HSE06 hybrid DFT predicts that a tin dopant on an aluminum site (Sn_Al) in wurtzite aluminum nitride (charge 0, spin 1/2, about Cs symmetry, nucleus: Al with 4 N at 1.89 to 1.90 Å, 5.24 Å from the atom with the most spin, mean of 2 alike) (remark: this charge is never the stable one) has a quadrupole coupling eQVzz/h of ²⁷Al of 1.69 MHz, a field-gradient asymmetry η of 0.26, a net spin on the atom (in its Voronoi cell) of 0.003 electrons, a net s spin on the atom (in its PAW sphere) of 0.001 electrons and a net p spin on the atom (in its PAW sphere) of 0.001 electrons.